Calculated properties

## C15 TaV2 [Fd-3m], (311) surface, ending in Ta over 3 V and, on the other side, ending in V over Ta
r²SCAN results
mean surface energy: 2.87 J/m²
mean tensile surface stress averaged over directions: 2.9 N/m

## CaCoNiSi2 [I-4m2], (101) surface, ending in half a plane of Ca over Co and, on the other side, ending in half a plane of Ca over Ni
r²SCAN results
mean surface energy: 1.67 J/m²
mean tensile surface stress averaged over directions: 0.7 N/m

## As2 Sc5 Se1 [Pnma], (100) surface plane, terminated by 2 Sc over Se and, on the other side, terminated by 2 As over Sc
r²SCAN results
mean surface energy: 1.16 J/m²
mean tensile surface stress averaged over directions: 1.2 N/m

## Ag2 Ge1 Mg1 S4 [I-4], (112) surface plane, terminated by S over 2 S and, on the other side, terminated by S over Ag2MgGe
r²SCAN results
mean surface energy: 0.58 J/m²
filled surface states above valence top: 0.49 eV
mean tensile surface stress averaged over directions: 0.0 N/m

## Au2 Mg1 Sc1 Si2 [P-6m2], (10-11) surface plane, terminated by half a plane of Au over Si and, on the other side, terminated by half a plane of Au over Sc
r²SCAN results
mean surface energy: 1.31 J/m²
mean tensile surface stress averaged over directions: 0.2 N/m

## Sr2SnGeTe4 [P2/m], (10-1) surface, ending in SrGeTe2 over Te and, on the other side, ending in Te over SrSn
r2SCAN+rVV10 results
mean surface energy: 0.35 J/m²
mean tensile surface stress averaged over directions: 0.2 N/m

## La2Mg4RhIr [Amm2], (100) surface, ending in Mg over LaIr and, on the other side, ending in Mg over LaRh
r²SCAN results
mean surface energy: 0.90 J/m²
mean tensile surface stress averaged over directions: 1.2 N/m

## YRh2GeSi [I4mm], (103) surface, ending in Rh over Si and, on the other side, ending in Rh over Ge
r²SCAN results
mean surface energy: 1.55 J/m²
mean tensile surface stress averaged over directions: 0.1 N/m

## Bi2 C3 O9 [I2_13], (111) surface plane, terminated by 3 O over 3 O and 3 O and, on the other side, terminated by 3 O over 3 O and BiC3O3
r²SCAN results
mean surface energy: 0.35 J/m²
filled surface states above valence top: 0.27 eV
empty surface states below conduction bottom: 0.17 eV
mean tensile surface stress averaged over directions: 0.5 N/m

## Al2 Ba3 Si1 Sn1 [Imm2], (001) surface plane, terminated by Ba over Si and, on the other side, terminated by Ba over Sn
r²SCAN results
mean surface energy: 0.32 J/m²
mean tensile surface stress averaged over directions: 0.8 N/m

## Ni1 Pt1 Si2 [P2_1/m], (100) surface plane, terminated by Si over 2 Ni and, on the other side, terminated by Si over 2 Pt
r²SCAN results
mean surface energy: 2.04 J/m²
mean tensile surface stress averaged over directions: 2.2 N/m

## MgZn2S3 [Imm2], (132) surface, ending in MgZn2S3 over MgZn2S3
r²SCAN results
mean surface energy: 0.58 J/m²
mean tensile surface stress averaged over directions: 0.1 N/m